Within r²SCAN, monoclinic C$_3$SiV$_6$ [P2$_1$/m] is found to have an unscreened Drude ħω_p of 2.64 eV, a lowest principal unscreened plasma frequency of 2.24 eV, a first (lowest) plasmon energy of 22.44 eV, a negative of the ratio of the real to the imaginary part of the permittivity at 633 nm of 0.01, a solar absorptance α$_s$ (opaque) of 42 % and a luminous transmittance of a 10 nm thick film of 21 %.

triclinic C$_8$H$_6$BrCl$_3$O [P-1] was studied in r2SCAN+rVV10, where its band gap pressure coefficient equals -82.9 meV/GPa, its calculated slope of E$_g$ versus the natural logarithm of volume equals 0.91 eV, its calculated change in the smallest direct energy gap per unit volumetric strain equals 0.83 eV and its inverse volume compressibility equals 11.0 GPa.

Within r2SCAN+U shifted to the HSE06 gap, Tl2MnF5 [P4/mmm] is found to have an ordinary index n$_o$ at 589 nm (E ⊥ c) of 1.72 and a refractive index for 589 nm light polarised parallel to the c-axis of 1.68.

monoclinic As$_4$La$_2$ScZr [P2/m] was studied in r²SCAN, where its single-crystal elastic constant C44 equals 70.6 GPa, its single-crystal elastic constant C55 equals 70.0 GPa, its single-crystal elastic constant C66 equals 52.6 GPa, its single-crystal elastic constant C15 equals -21.9 GPa, its single-crystal elastic constant C25 equals 21.8 GPa and its single-crystal elastic constant C35 equals -0.3 GPa.

Fe2ScCl8 [Cm] was studied in r2SCAN+U+rVV10, where its average Bader charge of Fe equals 1.46 e, its average Bader charge of Sc equals 2.00 e and its average Bader charge of Cl equals -0.61 e.

monoclinic Au$_6$HfZr$_2$ [C2/m] was studied in r²SCAN, where its ε′(633 nm) equals 6.3 and its imaginary part of the dielectric constant at a wavelength of 633 nm equals 21.

trigonal CaO$_3$Sr$_2$ [P-3m1] was studied in r2SCAN + spin-orbit coupling, where its spin-orbit splitting energy Δ$_0$ of the valence band equals 0.054 eV, its spin splitting ΔE$_{VB}$ equals 0.00 meV, its valence-band spin-splitting coefficient α equals 0.00 eV Å, its spin splitting of the conduction band equals 0.00 meV and its spin-splitting coefficient α for conduction electrons equals 0.00 eV Å.

orthorhombic LiMgPaS$_4$ [Imma] was studied in r²SCAN, where its 6d-projected electron count per Pa site in the occupied bands equals 2.7, its 5f-projected electron count per Pa site in the occupied bands equals 1.7, its protactinium 5f band centre (filled states only, valence band top at zero) equals -0.95 eV, its 3p-projected electron count per S site in the occupied bands equals 4.7 and its sulfur 3p band centre (filled states only, valence band top at zero) equals -1.50 eV.

Zr2IrIn [P4/mmm] was studied in r²SCAN, where its G equals 67.5 GPa, its Young's modulus E equals 173 GPa, its negative ratio of transverse to axial strain equals 0.28, its density equals 10.2 g/cm³, its inverse volume compressibility equals 129 GPa and its A$_U$ equals 0.07.

Ti5CuZn2 [I4/mmm] was studied in r²SCAN, where its formation energy per atom equals -0.10 eV/atom.

Within r2SCAN+U, monoclinic BCo$_3$O$_7$P [Cm] is found to have a single-crystal elastic constant C46 of 1.4 GPa.

Within r²SCAN, orthorhombic CoFe$_2$Pt$_6$ [Fmmm] is found to have a size of the spin moment per iron atom with spin-orbit interaction included of 3.42 Bohr magnetons, a size of the spin moment per cobalt atom with spin-orbit interaction included of 2.18 Bohr magnetons, a size of the spin moment per platinum atom with spin-orbit interaction included of 0.37 Bohr magnetons and a net spin moment μ$_S$ from a spin-orbit calculation of 10.89 μB per formula unit.

Within r2SCAN+U, Cs2NaPuBr5 [Cmc21] is found to have a μ$_{0M}$ of 0.20 T.

C18H32Cl2N12O4Zn [P-1] was studied in r2SCAN+rVV10, where its 2p-projected electron count per N site in the occupied bands equals 3.6, its nitrogen 2p band centre (filled states only, valence band top at zero) equals -4.96 eV, its 1s-projected electron count per H site in the occupied bands equals 0.6, its hydrogen 1s band centre (filled states only, valence band top at zero) equals -6.78 eV, its 3p-projected electron count per Cl site in the occupied bands equals 5.7 and its chlorine 3p band centre (filled states only, valence band top at zero) equals -1.02 eV.

Within r²SCAN, cubic InPd$_4$Sn$_{12}$ [Im-3] is found to have a nearest-neighbour bond length d(Pd–Sn) of 2.67 angstrom and a nearest-neighbour bond length d(In–Sn) of 3.56 angstrom.

CaInGa4 [P6/mmm] was studied in r²SCAN, where its average Bader charge of Ca equals 1.35 e, its average Bader charge of In equals 0.12 e and its average Bader charge of Ga equals -0.37 e.